MACE-MPA-0 (machine-learned potential) run on SnSi5N8 [Pm] finished: enthalpy of formation = -0.9 eV per atom
TASK run on Sr4Zn2AlSi5 (strontium zinc aluminum silicide) [P-6m2], neutral Si vacancy (site 2 of 4), 36-atom cell finished: N(E) within ~0.4 eV of E_F = 0.222 states/eV per atom
DFT-PBEsol run on SbGaS2Te [Cc], substitutional I on the Te site, 1 in 6 finished: lattice parameter a = 10.55 Å, unit-cell edge length b = 9.070 Å, c = 7.175 Å, average nearest-neighbor distance at the doped site = 2.604 Å, lattice volume change on a per-atom basis = 4.770 %
DFT (LDA) run on Zr4C2TeSe(11-20) [P-6m2], 6.9 Å film finished: N(E) within ~0.2 eV of E_F = 0.611 states/eV per atom
BEEF-vdW run on V-Al compound V4Al5 [I4/mmm], substitutional Mn on the vanadium site, 1 in 12 (remark: doubtful: it includes the strain energy of another functional's geometry) finished: substitutional energy = 0.5 eV
PBEsol+DMFT run on V-Zn compound VZn7 [Fm-3m] finished: maximum dynamically screened moment of a d shell in the paramagnetic state = 1.422 μ_B, largest instantaneous d-shell moment m_inst = 2.460 μ_B
r2SCAN+rVV10 run on SnSi3S6 [R3] finished: harmonic mean of the directional hole effective masses = 0.738 mₑ
DFT-PBEsol run on Fe5Al4Si (iron aluminum silicide) [P4/mmm] finished: speed of sound (shear waves, polycrystal) = 4.408 km s⁻¹, elastic Debye temperature θ_D = 651.1 K
DFT (r2SCAN) run on KHBr2 [P63/mmc], neutral Br vacancy, 32-atom cell (remark: doubtful: two programs disagree under PBEsol) finished: largest local spin magnetic moment μ_spin = 0.604 μ_B
r2SCAN+SOC run on Zr2TiN (zirconium titanium nitride) [Immm] finished: N(E) within ~0.2 eV of E_F = 0.651 states/eV per atom, average Fermi velocity = 3.141 10⁵ m/s
DFT (LDA) run on Pd2Ge [I4/mmm], neutral Pd-on-Ge antisite, 24-atom cell finished: N(E) within ~0.4 eV of E_F = 0.384 states/eV per atom
DFT (r2SCAN) run on Nb-Co-Au compound NbCo4Au [F-43m], neutral Au-on-Nb antisite, 24-atom cell finished: N(E) within ~0.4 eV of E_F = 0.873 states/eV per atom, spin polarisation of the electronic states near the Fermi level = -53.41 %, net spin magnetization integrated over the cell = 26.22 μ_B, largest local spin magnetic moment μ_spin = 1.887 μ_B